DFT results

When Pb substituting for Ta in Ta2Nb2MoP5 (P-6m2) (1 in 6) is calculated with r²SCAN-L, the DOS near EF (about ±0.4 eV) is 0.365 states/eV per atom.

We ran PET-OMat-S (machine-learned potential) on IrNi4Zn5 (P4/mmm) and found that its G_VRH is 42.99 GPa, its E_Hill is 118.2 GPa, its c11 is 171.7 GPa, its c12 is 164.3 GPa, its c13 is 135.1 GPa and its c33 is 208.1 GPa.

We ran r²SCAN0 on a neutral Tl vacancy in Fr2TlTaO4 (Imm2) (32-atom cell) (remark: doubtful) and found that its calculated widest DOS gap near the Fermi level EF is 2.544 eV.

We ran DFT-r2SCAN on MnPt₂Ni₉ (P3̄m1, trigonal) (remark: doubtful: it includes the strain energy of another functional's geometry) and found that its formation energy per atom is -0.13 eV per atom.

We ran SevenNet-0+D3(BJ) (machine-learned potential) on a neutral S_Se center (next to 3 Mo) in ordered W₀.₂₅Mo₀.₇₅SSe (P6̄m2, hexagonal) (36-site supercell, all Δμ = 0 relative to the elemental phases) and found that its ΔEf is -0.49 eV.

We ran DFT-r2SCAN on the (100) facet of Pd₂CuAl (I4/mmm, tetragonal) (d_slab = 6.0 Å) (remark: doubtful) and found that its DOS near EF (about ±0.2 eV) is 0.260 states/eV per atom.

When scandium monoselenide (P6₃/mmc, hexagonal) is calculated with SG4, the DOS near EF (about ±0.4 eV) is 0.462 states/eV per atom.

We ran rVV10 on a Ta_Zr center in ZrBr₂I₂ (P1̄, triclinic) (sublattice concentration 1/6) (remark: doubtful: it relaxed to a cell whose proportions differ from the given one's by over 8%) and found that its total magnetization of the cell is 1 μB and its maximum local spin moment is 0.575 μB.

We ran mBEEF on the (112̄0) facet of Ba₂PdSe (R3̄m, rhombohedral) (d_slab = 6.8 Å) (remark: doubtful: it includes the strain energy of another functional's geometry) and found that its surface energy per unit area is 0.62 J m-2.

We ran DFT-HSE06 on ordered Hf₀.₅Ti₀.₅NbGe (I4mm, tetragonal) and found that its calculated energy band gap is 0.00 eV.

We ran DFT-PBEsol on the (010) surface of Cu2GeS2Se (Imm2) (11.2 Å film) and found that its DOS near EF (about ±0.2 eV) is 0.050 states/eV per atom.

When the (110) facet of CdSiN₂ (I4̄2d, tetragonal) (d_slab = 10.1 Å) is calculated with DFT-PBEsol, the electron affinity is 4.21 eV.